fluorinated bixbyite In2O3(111) (3.4 bridging F/nm²) after adsorption of 3.4 HF/nm², 1.78 nm² cell
functional: HSE06//r²SCAN+rVV10
remark: a rebuilt layer, which a real surface needn't reach
valence band edge of the slab, referenced to the vacuum level: -8.14 eV
vacuum-aligned CBM energy of the slab: -5.29 eV

Si(110) surface with each topmost Si atom bonded to one H atom, etch step (*Si)(*SiH)2SiH + MeOH(g) → (*Si)(*SiH)2Si(OCH3) + H2(g) (MeOH replacing H), 1.25 nm² cell
functional: r²SCAN+rVV10
remark: its k-points omit Γ, so the gap may be too wide
slab valence band maximum (VBM) including surface states, relative to vacuum, before reaction: -5.31 eV
vacuum-referenced lowest unoccupied eigenvalue of the slab prior to the step: -3.23 eV
highest occupied energy level of the slab relative to vacuum after the reaction step and removal of any gaseous product: -5.06 eV

amorphous SiO2 surface bearing 1.4 free OH groups per square nanometer, etch step (*O)3SiF + HF(g) + HF(g) → (*O)2SiF2 + *OH + HF(g) (HF breaking the Si-O back bond, with a second HF as the proton's relay), at the Si that starts bonded to F at 1.58, O at 1.62, O at 1.64 and O at 1.66 Å, whose 1.66 Å bond breaks, 1.45 nm² cell
functional: r²SCAN+rVV10
remark: one patch of a glass that a learned potential made; one site of one small amorphous model; the surface is metastable, as it has a lower form
slab valence band maximum (VBM) including surface states, relative to vacuum, before reaction: -8.06 eV
vacuum-referenced lowest unoccupied eigenvalue of the slab prior to the step: -2.30 eV
difference in outward supercell dipole between the transition state and the starting surface (TS minus surface): -0.10 e Å

β-Si3N4(0001) with 6.0 NH2 and 6.0 NH per nm², etch step (*N)2ZrF2 + HCl(g) → (*N)ZrClF2 + *NH (HCl breaking the Zr-N back bond; once the site has reacted with 1 HF; Zr in place of the reacting Si atom; the site also has a dative bond to *NH; the site also has a dative bond to *NH2), 1.50 nm² cell
functional: r²SCAN+rVV10
slab valence band maximum (VBM) including surface states, relative to vacuum, before reaction: -4.74 eV
vacuum-referenced lowest unoccupied eigenvalue of the slab prior to the step: -0.93 eV

clean Si(001)-2×1, calculated in a cell of four dimers, neutral Ge atom on Si's site, 1.18 nm² cell
functional: r²SCAN+rVV10
remark: its k-points omit Γ, so the gap may be too wide
highest occupied level of the slab (with Ge in the top atomic layer, relative to vacuum): -5.30 eV
lowest unoccupied level of the slab (with Ge in the top atomic layer, relative to vacuum): -4.86 eV
highest occupied level of the slab (with Ge in the second atomic layer, relative to vacuum): -5.34 eV
lowest unoccupied level of the slab (with Ge in the second atomic layer, relative to vacuum): -4.87 eV

bare anatase TiO2(101), etch step SOCl2(g) → Cl (on 1 Ti) + SOCl (on 1 O and 1 Ti) (SOCl2 breaking its S-Cl bond), 1.16 nm² cell
functional: r²SCAN+rVV10
slab valence band maximum (VBM) including surface states, relative to vacuum, before reaction: -7.85 eV
vacuum-referenced lowest unoccupied eigenvalue of the slab prior to the step: -4.97 eV
difference in outward supercell dipole between the transition state and the starting surface (TS minus surface): -0.22 e Å

bare Ge(100) slab with p(2×2) dimer buckling, etch step SF4(g) → F (on 1 Ge) + SF3 (on 1 Ge) (SF4 breaking its S-F bond), 1.28 nm² cell
functional: r²SCAN+rVV10
remark: its k-points omit Γ, so the gap may be too wide
slab valence band maximum (VBM) including surface states, relative to vacuum, before reaction: -4.99 eV
vacuum-referenced lowest unoccupied eigenvalue of the slab prior to the step: -4.58 eV

hydroxylated monoclinic HfO2(001) with 7.6 μ-OH per nm², after adsorbing 5.7 HF/nm², 1.05 nm² cell
functional: r²SCAN+rVV10
remark: a rebuilt layer, which a real surface needn't reach
valence band edge of the slab, referenced to the vacuum level: -6.81 eV
vacuum-aligned CBM energy of the slab: -2.09 eV

a-Al2O3 slab with 7.2 surface OH per nm², full inhibitor layer of pyridine (bound by pyridine → pyridine*), 1.11 nm² cell, 0.9 molecules per nm²
functional: r²SCAN+rVV10
remark: one more molecule would fit; one patch of a glass that a learned potential made; the slab has a lower form
energy of the highest occupied electronic state of the slab with respect to the vacuum level: -5.70 eV
slab CBM position on the absolute (vacuum) energy scale: -2.05 eV

amorphous InGaZnO4 with 6.9 OH per nm², reaction O-H* + SiHCl3 → O-SiHCl2* + HCl (first ligand exchange), 1.16 nm² cell
functional: r²SCAN+rVV10
remark: one patch of a glass that a learned potential made
highest occupied level of the slab relative to the vacuum level after the reaction and removal of any gaseous product: -5.97 eV
E_LUMO of the reacted slab vs. vacuum (any gas-phase product removed): -4.14 eV
change in slab dipole per cell along the outward normal from before to after the step, once any volatile product has left: -0.10 e Å